## α-cristobalite SiO2(101) with 4.9 single silanols per nm², band of the O-H stretch of weakly hydrogen-bonded OH bonded to Hf and Si (one mode per cell) at the reacting site after the step B-O-H* + HfCl4 → B-O-HfCl3* + HCl (earlier: BCl3 binds at O-H and loses Cl as HCl, then H2O replaces the grafted group's Cl with OH, releasing HCl (twice)), 1.6 nm² cell
r²SCAN+rVV10 results
remark: such values missed their lab check in r2SCAN+rVV10; the product may have lower forms
harmonic normal-mode frequency: 3598 cm^-1
ν̃_harm with H replaced by ²H: 2619 cm^-1

## Tl-doped 4H-SiC (P6₃mc, 3.0×10²¹ cm⁻³, 6.25% of C sites substituted), periodic array of neutral dopants, site beside 4 Si (hexagonal), at the undoped r2SCAN lattice, a competing form, moved to the site beside 4 Si (quasi-cubic), site symmetry 3m
r2SCAN results
remark: not checked against measurements
total energy relative to the favored structure with 3m site symmetry: 0.19 eV
⟨dNN⟩ around Tl: 2.359 angstrom
distance from Tl to its closest neighboring atom: 2.286 angstrom
longest Tl nearest-neighbor bond length: 2.384 angstrom
Tl off-centering distance: 0.02 angstrom

## CH₃CH₂O adsorbed on Rh(111) precovered with 2.5 Me-amd per nm², 1.57 nm² cell, Me-amd: N,N'-dimethylacetamidinate
optB88-vdW//rev-vdW-DF2 results
remark: the same calculation in rev-vdW-DF2 missed its lab check on clean surfaces
formation energy E_f with respect to gaseous CH₄, H₂O and H₂: 1.09 eV

## Br-doped 2H-MoSe₂ (P63/mmc) with 2.08% of Se sites substituted (6.7×10²⁰ cm⁻³), bulk layered structure, periodically repeated neutral impurities, r2SCAN+rVV10 lattice of the pure host, spin-orbit coupling not included
TASK on r²SCAN+rVV10 geometries results
remark: not checked against measurements; its carriers are neither clearly free nor bound
EV(doped) − EV(undoped) with the host cores aligned: -0.020 eV
spectral weight retained by the valence band edge: 99 %
Br-projected weight of the valence-band edge: 0.2 %
exchange splitting of the valence band maximum (minority minus majority spin): 0.036 eV

## isolated neutral Re–Ir atom pair, lowest unrestricted SCF solution located
scalar-relativistic PBE0 results
remark: unlike r2SCAN's
number of spin-up minus spin-down electrons with the atoms 0.8 Å apart: 4

## amorphous In-Zn mixed oxide with a molar In-to-Zn ratio of 2:1, O atom (of a hydroxyl; neighbours Zn at 1.90 Å (which has 4 O), Zn at 2.18 Å (5 O), Zn at 2.30 Å (5 O); H at 0.972 Å; 0.97 Å from the defect) at interstitial H (charge -1; as a hydroxyl; nearest metals Zn at 2.4 Å, Zn at 2.7 Å, Zn at 2.7 Å, In at 2.8 Å and In at 2.9 Å)
r²SCAN ΔSCF results
remark: a learned potential made the glass; it may ionize in a larger cell; metals trap two of the electrons, and in HSE06 such forms are almost never as stable as charge +1; includes a lasting rearrangement of the glass; without the cell's charged background, about 0.2 eV higher per unit of positive charge
EB(O 1s) − ⟨EB(O 1s, defect-free film)⟩: 1.04 eV

## clean (101)-oriented anatase-type TiO₂ surface, surface Ti atom (bonded to 4 O, and to 2 F of the adsorbate; 0.8 Å below the adsorbate-free surface's top heavy atom) beside reacted NF3 (split into NO (with O from the slab, with no bond to the surface) and 3 × F (on Ti)), areal coverage of 0.86 per square nanometer
PBEsol ΔSCF on r²SCAN+rVV10 geometries results
remark: its lab check passed, but had no case like this; other products may be lower; less sure for a transition metal in a compound
titanium 2p3/2 core-electron binding energy shift (ΔCEBE) from the same level in the substrate: 0.43 eV

## reaction Ru(Me-amd)(CO)* → Ru(Me-amd)* + CO* on Al/Ru-terminated RuAl(110), Me-amd: N,N'-dimethylacetamidinate
RPBE//rev-vdW-DF2 results
remark: this method puts whole depositions too far uphill
surface reaction energy ΔE, each adsorbate in its own cell: -0.90 eV

## the reaction Al(C2H5)Cl2* → Al(C2H5)Cl* + Cl* on Al-terminated NiAl(100)
harmonic transition-state theory on rev-vdW-DF2 results
remark: this method missed its lab check on barriers
log₁₀ of the forward rate constant kf (s⁻¹) at 200 °C: 10.6
log₁₀ of the forward rate constant kf (s⁻¹) at 300 °C: 11.0
log₁₀ of the forward rate constant kf (s⁻¹) at 400 °C: 11.3
log10 of the reverse rate constant in s⁻¹ at 300 °C, per site at unit coverages: 10.7
log10 of the reaction probability per gas-surface collision at 300 °C: 0.0

## Ga-As bond breaking by HF(aq) in GaAs modeled as a Ga(OH)₂(H₂O)-AsH₂ cluster, 2 extra explicit H2O, [etchant] = 1 M, incoming ligand coordinates to the metal first
ωB97M-V/C-PCM//B3LYP-D4 results
remark: this method missed its lab check; includes the metal's uptake of water; the metal may hold too few waters
free energy of the pre-reaction complex with respect to the isolated reactants at 25 °C: -8.8 kJ mol⁻¹
Gibbs energy of the first transition state relative to the separated reactants (Ga-F forms, Ga-O breaks and 2 H transfers, 25 °C): 22.8 kJ/mol
ΔG(INT1) at 25 °C relative to separated reactants (scissile bond intact, incoming non-water ligand coordinated to the metal): -29.2 kJ mol⁻¹
G(TS2, 3 H transfers) − G(separated reactants) at 25 °C: 60.0 kJ mol⁻¹
Gibbs energy of the 2nd intermediate with respect to the infinitely separated reactants at 25 °C (bond retained, new group other than water coordinated to the metal): 6.0 kJ mol⁻¹
relative Gibbs energy of the post-reaction complex (25 °C, separated reactants as zero): -3.1 kJ mol⁻¹

## Fe at the Σ19 (116)[1-10] symmetric tilt grain boundary in bcc Mo, one solute atom per 0.61 nm²
r2SCAN results
remark: not checked against measurements
free-surface segregation energy, ΔE_seg^FS, relative to substitutional solute in bulk Mo, for the lowest-energy site on either fracture surface (negative = segregation favored): -0.97 eV

## Fe(001)/P4mm-PbTiO₃(001)/Fe(001) junction in short circuit, 17 cation planes thick, ending in TiO2, bcc Fe strained to fit the film, abrupt single-domain model, at the interface that the polarization points away from
r²SCAN+rVV10 results
remark: not checked against measurements
surface density of contacts between the film's O and the electrode's Fe: 13.3 per nm²
minimum distance between O in the film and Fe in the electrode: 1.92 angstrom
mean interfacial bond length between film O and electrode Fe: 1.92 angstrom
surface density of contacts between the film's Ti and the electrode's Fe: 26.6 per nm²
minimum distance between Ti in the film and Fe in the electrode: 3.00 angstrom
mean interfacial bond length between film Ti and electrode Fe: 3.00 angstrom

## wurtzite ZnO in P63mc, Pd on Zn's site, charge +1, 3 unpaired electrons, no free-carrier scattering, 1e20 defects/cm³, averaged over directions
r²SCAN + T-matrix and Boltzmann transport results
remark: this method missed its lab check on dopants that give free carriers; the defect's scattering is probably a little low; leaves out scattering by the defect's spin or reorientation
κ_lat at room temperature with the defect modeled as a pure force-constant perturbation: 37.0 W/mK

## the gas-phase reaction Mo(CO)5 + SiH3NHSiH3 → MoH(N(SiH3)2)(CO)5, second reactant: a molecular model of an imide bridge; surface modeled: silicon nitride
ωB97X-D3(BJ) results
remark: the path may end in a higher isomer of the product
zero-point vibrational energy contribution to the heat of reaction: -5.6 kJ mol⁻¹

## Al₂O₃ (amorphous, F coverage 7.2 nm⁻²), etch step *AlF + *O + HF(g) + HF(g) → *AlF-F + *O-H + HF(g) (HF splitting its H-F bond over AlF and O, with a second HF as the proton's relay), at a site with one Al, initially bonded to F at 1.78 Å and to O at 1.80, 1.88, 1.88 and 1.88 Å, 1.11 nm² cell
RPBE//r²SCAN+rVV10 results
remark: not checked against measurements; a better way to the gas may need less; a higher saddle may lie on the way; a lower path may exist; one patch of a glass that a learned potential made; one site of one small amorphous model; the surface is metastable, as it has a lower form
overall activation energy (maximum energy rise from any state to any later state, desorption included): 0.67 eV

## Ni deposited on Ni(111) by thermal ALD, precursor Ni(dmap)2, first co-reactant HI, second co-reactant H₂, doses: 10 Pa for 2 s then 100 Pa for 10 s then 100 Pa for 10 s, with 5 s purges, dmap: 1-dimethylamino-2-propoxide
a mean-field microkinetic model on r²SCAN+rVV10//rev-vdW-DF2 (worse than guessing on published processes) results
remark: this model missed its lab check; the model has no sink for the precursor's carbon, so any that stays limits growth
lower limit of the ALD temperature window (scanned from 50 to 400 °C): 200 °C

## oxygen vacancy near the interface of silicon (001) with Si₄O₅N₂, 4.7 Å into the amorphous Si4O5N2 from interface 1, total charge 0, reaction: among the atoms of Si-Si + HF, a step that breaks F-H and forms Si-H and Si-F
RPBE results
remark: one path at one site in one model; may include a change elsewhere in the stack; the products have a lower arrangement; not checked against measurements
energy of the reaction-path end point relative to the neutral site and HF at infinite separation: -2.71 eV

## [TeO(H₃SiO₄)₂(OH)₃]- (solvent: water), octahedral, singlet, ligand bound by 2 O, protonated at O ×6; ligand, in any protonation state: silicate
B3LYP-D4/C-PCM with 12 explicit outer waters results
Te–O(ligand) distance (mean): 1.997 angstrom
average Te–O(oxo) bond length: 1.888 angstrom
mean tellurium–oxygen distance for coordinated OH⁻: 1.976 angstrom
number of hydrogen bonds donated to outer-sphere water molecules: 6
nHB accepted from outer-shell waters: 8

## gaseous W(C2Me2)(CO)5, name: (2-butyne)pentacarbonyltungsten
B2GP-PLYP-D3(BJ)//ωB97X-D3(BJ) results
remark: not checked against measurements
ionisation energy (vertical): 7.43 eV
ionization energy (adiabatic): 7.21 eV
adiabatic EA with the anion optimized to a complex of weakly interacting fragments: 0.87 eV
VDE (fragmented anion, loosely held together): 1.87 eV

## clean rutile SnO₂(110), ordered monolayer of the carboxylic acid C13H10O2 (R-COOH → RCOO* + H*, R = biphenyl-4-yl, H* on a surface anion)
optB88-vdW on rev-vdW-DF2 geometries results
remark: not checked against measurements; sensitive to the slab's thickness; a small difference, which magnifies errors; at one density or more, not every molecule is bonded to the surface; at one density or more, protons moved, so the layer isn't quite the equation's product
ΔE per added molecule (3.11 → 4.66 molecules/nm², ΔE < 0 favorable): -2.3 eV

## amorphous In-Ga-Zn oxide (In:Ga:Zn = 1:4:1), Ga atom (neighbours O at 1.83, 1.87 and 1.88 Å; H at 1.60 Å; nearest metal Ga at 3.04 Å; 1.6 Å from the defect) at an O vacancy holding one H (charge -1; as H on metal; the missing O was bonded to 1 In, 1 Ga and 1 Zn; nearest metals Ga at 1.7 Å, In at 2.0 Å, Zn at 2.2 Å, Ga at 3.2 Å and Ga at 3.7 Å)
LAK on r²SCAN geometries results
remark: such values missed their lab check; a learned potential made the glass; metals trap two of the electrons, and in HSE06 such forms are almost never as stable as charge +1
⁷¹Ga C_Q: 15.3 MHz
electric-field-gradient (EFG) asymmetry η: 0.52

## the reaction AlH(CH3)2* → AlH(CH3)* + CH3* on Al/Sc-terminated Al3Sc(111) precovered with 8.6 Cl per nm², 1.16 nm² cell
harmonic transition-state theory on optB88-vdW//rev-vdW-DF2 results
remark: the same calculation in rev-vdW-DF2 missed its lab check on clean surfaces' barriers
log₁₀ of the forward rate constant kf (s⁻¹) at 200 °C: -1.7
log₁₀ of the forward rate constant kf (s⁻¹) at 300 °C: 0.7
log₁₀ of the forward rate constant kf (s⁻¹) at 400 °C: 2.3

## amorphous In-Ga-Zn oxide (In:Ga:Zn = 3:1:1), O atom (bonded to 4 In; 2.95 Å from the defect) at an O vacancy (charge +2; the missing O was bonded to 2 In, 1 Ga and 1 Zn; nearest metals Zn at 2.3 Å, In at 2.5 Å, In at 2.7 Å, Ga at 2.9 Å and In at 3.1 Å)
r2SCAN results
remark: not checked against measurements; a learned potential made the glass; without the cell's charged background, about 0.2 eV higher per unit of positive charge; with the core hole its sign may differ
O 1s binding energy shift in the initial-state approximation, relative to the O mean in the pristine film: 0.70 eV
initial-state contribution to the O 1s binding energy shift, referenced to the same atom with no defect present: 0.20 eV

## amorphous In-Zn mixed oxide with a molar In-to-Zn ratio of 1:2, O atom (bonded to 2 In and 2 Zn at 1.90 to 2.31 Å), no defects, quench #6
HSE06 on r²SCAN geometries results
remark: such values missed their lab check; a learned potential made the glass
¹⁷O QCC (C_Q): -2.20 MHz